Calculated properties

Within PET-OMat-S (machine-learned potential), IrCo4 in I4/m (remark: without LO-TO splitting) is found to have a highest Γ-point phonon frequency of 227 cm⁻¹.
MgCu2S2 in P-3m1 was studied in DFT (r2SCAN), where its minimum optical phonon frequency ω_min at the Γ point (imaginary modes negative) equals 106.5 cm⁻¹.
InAl4P2Sb3 in Cm was studied in DFT (r2SCAN), where its mh* (harmonic average over directions) equals 0.340 m_e and its highest phonon frequency at q = 0 for the cell used in the calculation equals 404.1 cm⁻¹.
Al4BSb5 in Imm2, orthorhombic was studied in hybrid DFT (HSE06), where its calculated E_gap equals 1.05 eV.
A15 wolfram (ε_biax = -1.5% in the (001) plane) was studied in GFN1-xTB (tight binding), where its strain energy equals 18.67 meV/atom and its average in-plane normal stress (+ tensile, − compressive) equals -11.91 GPa.
Within DFT (PBEsol), In2S2Te in Cc, monoclinic is found to have a conduction-band effective mass of 0.16 m_e.
rock-salt InP in Fm-3m (-0.5% biaxial strain in the (110) plane) was studied in SCAN, where its N(E) within ~0.2 eV of EF equals 0.503 states/eV per atom and its avg. Fermi velocity vF equals 7.260 10⁵ m/s.
W2MoCr in Fm-3m was studied in DFT (r2SCAN), where its incompressibility equals 295 GPa.
Within hybrid DFT (HSE06), AuIrS2 in R-3m, rhombohedral (uniaxial strain ∥ [0001]: -2%) is found to have a mean transverse strain ε_trans of 0.772 %.
magnesium orthovanadate in Cmce, orthorhombic (ε_biax = +0.5% in the (001) plane) was studied in PET-MAD-S 1.6+D3(BJ) (machine-learned potential), where its strain energy equals 0.370 meV/atom and its average in-plane normal stress (+ tensile, − compressive) equals 1.098 GPa.
Mg4N2Se in Cmcm, orthorhombic was studied in DFT (PBEsol), where its mh* (harmonic average over directions) equals 0.522 m_e, its shear modulus (VRH average) equals 53.04 GPa, its E_VRH equals 133.7 GPa, its ν_VRH equals 0.260 and its longitudinal wave velocity of the polycrystalline aggregate equals 6.865 km/s.
Within DFT (PBEsol), AgCuHgSiS4 in I-4, tetragonal is found to have a conduction-band effective mass of 0.11 m_e.
Within MACE-MPA-0+D3(BJ) (machine-learned potential), MgZn5O6 in P3m1, trigonal is found to have an atomic volume of 12.1 A^3/atom.
Al4N3P in Cm, monoclinic was studied in SOGGA11, where its atomic volume equals 12.5 A^3/atom.
Within DFT (r2SCAN), Na2MgZrSe4 in P2/m, monoclinic (ε_biax = +1% in the (010) plane) is found to have a calculated direct band gap of 0.993 eV.
MoRu4Co in R3, rhombohedral (ε_biax = +1.6% in the (0001) plane) was studied in DFT (LDA), where its N(E) within ~0.2 eV of EF equals 1.203 states/eV per atom.